Crystal, Case, Method, Remark, Result
"indium gallium oxide (amorphous, 1 In per 5 Ga)", "O atom (bonded to 3 Ga; 3.76 Å from the defect) at interstitial H (charge +1; as a hydroxyl; nearest metals Ga at 2.4 Å, Ga at 2.5 Å, In at 2.5 Å, Ga at 2.8 Å and Ga at 2.9 Å)", r2SCAN, "not checked against measurements; a learned potential made the glass; without the cell's charged background, about 0.2 eV higher per unit of positive charge; with the core hole its sign may differ", "ΔEB(O 1s, initial state) with respect to the pristine-film O average 0.02 eV; initial-state O 1s core-level shift (CLS) from the same atom's binding energy in the pristine structure 0.24 eV"
aqueous [Cu(C3H4N2)2(H2O)4]²⁺, "octahedral, doublet, ligand bound by 2 ring N, protonated at ring N ×2; ligand, in any protonation state: imidazole", ωB97M-V/SMD//B3LYP-D4 with no outer waters, -, Wiberg bond order between copper and the coordinated ring nitrogen 0.26; WBI_min(Cu–OH2) 0.05; highest Wiberg bond index (WBI) between Cu and a coordinated water molecule 0.15